We ran r2SCAN on Y2NiGa3 (space group P3m1) and found that its total magnetic moment per atom is 0.00 Bohr magnetons per atom.

When TaRe2Al (space group Fm-3m) is calculated with r2SCAN, the V/N is 15.2 Å³ per atom.

We ran HSE06+D3 on cinnabar (HgS) (space group P3221) and found that its formation enthalpy is -0.25 eV per atom. Experimentally, it has a formation enthalpy of -58.2 kJ/mol (α (cinnabar), 298 K).

We ran r2SCAN on BaCu2Al (space group R-3m) and found that its V/N is 23.0 Å³ per atom.

When LiLaO2 (space group P4/nmm) is calculated with r²SCAN+rVV10 (remark: without LO-TO splitting), the highest optical phonon frequency at Γ is 617 cm-1.

We ran r²SCAN+rVV10 on CsK2BP2 (space group I4/mmm) and found that its total magnetic moment per atom is 0.00 Bohr magnetons per atom.

When DyGaO3 (space group P63cm) is calculated with r2SCAN, the formation enthalpy is -3.02 eV per atom.

When BaCd3In2 (space group P6/mmm) is calculated with PBE, the V/N is 28.9 Å³ per atom.

When marcasite-type OsP2 (space group Pnnm) is calculated with r2SCAN, the total magnetic moment per atom is 0.00 Bohr magnetons per atom.

We ran r2SCAN on ZnGeTe2 (space group P3m1) and found that its ε∞ is 14.29.

We ran r2SCAN on Rb2Pd3S4 (space group Fmmm) and found that its formation enthalpy is -0.86 eV per atom.

When Li2MnZr2Br12 (space group P-31m) is calculated with PBEsol, quasi-harmonic to first order, the orientationally averaged linear TEC α at T = 300 K (GGA-PBEsol) is 41.0 ppm/°C, the mode-averaged Grüneisen parameter at 300 K calculated with the PBEsol functional is 1.26 and the PBEsol temperature derivative of pressure at constant volume at 300 K is 1.77 MPa/K.

When Sr2Pd (space group R-3m) is calculated with r2SCAN, the V/N is 39.3 Å³ per atom.

When LiMg2In2 (space group Cmcm) (wavelength: 300, thickness: 10) is calculated with PBEsol, the smallest principal plasma frequency ħω_p is 5.80 eV, the Ep,mid/Ep,max of the three principal plasma energies is 0.97, the optical reflectivity at a wavelength of 300 nm is 85 %, the localized surface plasmon resonance quality factor −ε1/ε2 at 300 nm is 3.71, the CIELAB lightness is 92 and the CIELAB a* is 1.

When KNa3Pb4O6 (space group R3) is calculated with r2SCAN, the V/N is 19.9 Å³ per atom.

When Li2MgHgSb2 (space group I-42d) is calculated with optB86b-vdW, the mass per unit volume is 5.42 g/cm3.